DFT results

With r²SCAN, we obtain for Ir on Al's site in Ga7AlAs8 [F-43m] (an ordered alloy) (remark: this charge state isn't settled) a distance between Ir and its nearest neighbor As in the -1 charge state of 2.37 Å and a distance of the Ir atom from the lattice site, charge -1 of 0.13 Å.